DFT results

transition-state theory on PBEsol with r²SCAN+rVV10's prefactor gives an adsorbed Pd monomer on the p(2×2) buckled-dimer phase of clean Si(100) (remark: the same calculation in r2SCAN+rVV10 missed its lab check on barriers) a rate per path of hopping in the second easiest direction (25 °C) of 0.0071 s⁻¹, a rate per path of hopping in the second easiest direction (100 °C) of 5.5 s⁻¹, a rate per path of hopping in the second easiest direction (250 °C) of 11000 s⁻¹ and a rate per path of hopping in the second easiest direction (400 °C) of 720000 s⁻¹. transition-state theory on r²SCAN+rVV10 with RPBE's prefactor gives a single Cu atom adsorbed on Co(10-10) (remark: this method missed its lab check on barriers) a rate per path of hopping in the second easiest direction (25 °C) of 0.077 s⁻¹, a rate per path of hopping in the second easiest direction (100 °C) of 37 s⁻¹, a rate per path of hopping in the second easiest direction (250 °C) of 43000 s⁻¹ and a rate per path of hopping in the second easiest direction (400 °C) of 2.2e+06 s⁻¹. transition-state theory on PBEsol with r²SCAN+rVV10's prefactor predicts that a single Cu adatom on Cu(110) (remark: the same calculation in r2SCAN+rVV10 missed its lab check on barriers) has a rate per path of hopping in the second easiest direction (25 °C) of 6.9e-11 s⁻¹, a rate per path of hopping in the second easiest direction (100 °C) of 2.5e-06 s⁻¹, a rate per path of hopping in the second easiest direction (250 °C) of 0.41 s⁻¹ and a rate per path of hopping in the second easiest direction (400 °C) of 320 s⁻¹. transition-state theory on HSE06//r²SCAN+rVV10 with r²SCAN+rVV10's prefactor predicts that a single hydrogen adatom on a bare AlN(10-10) surface (remark: the same calculation in r2SCAN+rVV10 missed its lab check on barriers; the prefactor is assumed, and may be tenfold off) has a rate per path of hopping in the second easiest direction (25 °C) of 1.4e-20 s⁻¹, a rate per path of hopping in the second easiest direction (100 °C) of 6.6e-14 s⁻¹, a rate per path of hopping in the second easiest direction (250 °C) of 2.8e-06 s⁻¹ and a rate per path of hopping in the second easiest direction (400 °C) of 0.050 s⁻¹. transition-state theory on RPBE with PBEsol's prefactor predicts that a single Ir adatom on Ru(10-10) (remark: the same calculation in r2SCAN+rVV10 missed its lab check on barriers; the slab's magnetism may be an artefact) has a rate per path of hopping in the second easiest direction (25 °C) of 2.9e-07 s⁻¹, a rate per path of hopping in the second easiest direction (100 °C) of 0.0017 s⁻¹, a rate per path of hopping in the second easiest direction (250 °C) of 33 s⁻¹ and a rate per path of hopping in the second easiest direction (400 °C) of 7900 s⁻¹. transition-state theory on r²SCAN+rVV10 gives an individual copper atom adsorbed on Mo(110) bearing a (2×1) adlayer of oxygen in threefold-coordinated hollows at half-monolayer coverage (remark: this method missed its lab check on barriers) a rate per path of hopping in the second easiest direction (25 °C) of 4.8e-10 s⁻¹, a rate per path of hopping in the second easiest direction (100 °C) of 9.7e-06 s⁻¹, a rate per path of hopping in the second easiest direction (250 °C) of 0.79 s⁻¹ and a rate per path of hopping in the second easiest direction (400 °C) of 410 s⁻¹. transition-state theory on HSE06//r²SCAN+rVV10 with r²SCAN+rVV10's prefactor gives a single gold adatom on a bare GaN(10-10) surface (remark: the same calculation in r2SCAN+rVV10 missed its lab check on barriers) a rate per path of hopping in the second easiest direction (25 °C) of 58 s⁻¹, a rate per path of hopping in the second easiest direction (100 °C) of 8700 s⁻¹, a rate per path of hopping in the second easiest direction (250 °C) of 2.6e+06 s⁻¹ and a rate per path of hopping in the second easiest direction (400 °C) of 6.2e+07 s⁻¹. transition-state theory on r²SCAN+rVV10 with rev-vdW-DF2's prefactor gives a single Au adatom on clean tetragonal W2N(001) (β-Mo2N structure) (remark: this method missed its lab check on barriers; the slab's magnetism may be an artefact; the surface is metastable, as it has a lower form) a rate per path of hopping in the second easiest direction (25 °C) of 0.012 s⁻¹, a rate per path of hopping in the second easiest direction (100 °C) of 9.3 s⁻¹, a rate per path of hopping in the second easiest direction (250 °C) of 18000 s⁻¹ and a rate per path of hopping in the second easiest direction (400 °C) of 1.2e+06 s⁻¹. transition-state theory on RPBE with PBEsol's prefactor gives a single Cu atom adsorbed on Pd(110) (remark: the same calculation in r2SCAN+rVV10 missed its lab check on barriers; the slab's magnetism may be an artefact) a rate per path of hopping in the second easiest direction (25 °C) of 3.8e-06 s⁻¹, a rate per path of hopping in the second easiest direction (100 °C) of 0.016 s⁻¹, a rate per path of hopping in the second easiest direction (250 °C) of 210 s⁻¹ and a rate per path of hopping in the second easiest direction (400 °C) of 39000 s⁻¹. transition-state theory on PBEsol with r²SCAN+rVV10's prefactor predicts that a single cobalt adatom on a bare GaAs(110) surface (remark: the same calculation in r2SCAN+rVV10 missed its lab check on barriers; it lies within the top layers, so is no ordinary adatom; assumes that the spin changes freely along the path) has a rate per path of hopping in the second easiest direction (25 °C) of 2.5e-22 s⁻¹, a rate per path of hopping in the second easiest direction (100 °C) of 1.9e-15 s⁻¹, a rate per path of hopping in the second easiest direction (250 °C) of 1.3e-07 s⁻¹ and a rate per path of hopping in the second easiest direction (400 °C) of 0.0029 s⁻¹. transition-state theory on rev-vdW-DF2 with r²SCAN+rVV10's prefactor predicts that a lone Cu adatom on the bare (010) face of NiSi (space group No. 62 in the Pnma setting, b shortest) (remark: the same calculation in r2SCAN+rVV10 missed its lab check on barriers; the adatom is metastable, as it's lower once it enters or rearranges the surface; the thin slab distorts; the surface is metastable, as it has a lower form) has a rate per path of hopping in the second easiest direction (25 °C) of 4e-07 s⁻¹, a rate per path of hopping in the second easiest direction (100 °C) of 0.0027 s⁻¹, a rate per path of hopping in the second easiest direction (250 °C) of 64 s⁻¹ and a rate per path of hopping in the second easiest direction (400 °C) of 17000 s⁻¹. transition-state theory on RPBE with rev-vdW-DF2's prefactor gives a single Cl adatom on bare cubic TaN(100), distorted (remark: the same calculation in r2SCAN+rVV10 missed its lab check on barriers; the program warned about an electronic state; a soft, vacancy-free slab, unlike the real crystal) a rate per path of hopping in the second easiest direction (25 °C) of 340 s⁻¹, a rate per path of hopping in the second easiest direction (100 °C) of 32000 s⁻¹, a rate per path of hopping in the second easiest direction (250 °C) of 5.7e+06 s⁻¹ and a rate per path of hopping in the second easiest direction (400 °C) of 1e+08 s⁻¹. transition-state theory on RPBE with rev-vdW-DF2's prefactor predicts that a lone silver adatom on otherwise adsorbate-free β-Mo2N(001) (remark: the same calculation in r2SCAN+rVV10 missed its lab check on barriers) has a rate per path of hopping in the second easiest direction (25 °C) of 38 s⁻¹, a rate per path of hopping in the second easiest direction (100 °C) of 6800 s⁻¹, a rate per path of hopping in the second easiest direction (250 °C) of 2.6e+06 s⁻¹ and a rate per path of hopping in the second easiest direction (400 °C) of 6.8e+07 s⁻¹. transition-state theory on PBEsol gives an adsorbed Ti monomer on two Ti monolayers grown pseudomorphically on Ta(110) (remark: not checked against measurements; the added element's arrangement is assumed; only a scale, as the barrier is under 3 kT) a rate per path of hopping in the second easiest direction (400 °C) of 7e+10 s⁻¹. transition-state theory on r²SCAN+rVV10 with PBEsol's prefactor gives a single Cu atom adsorbed on Ir(110) (remark: this method missed its lab check on barriers; the program warned about an electronic state; the slab's magnetism may be an artefact) a rate per path of hopping in the second easiest direction (25 °C) of 1.8e-09 s⁻¹, a rate per path of hopping in the second easiest direction (100 °C) of 3.4e-05 s⁻¹, a rate per path of hopping in the second easiest direction (250 °C) of 2.6 s⁻¹ and a rate per path of hopping in the second easiest direction (400 °C) of 1300 s⁻¹.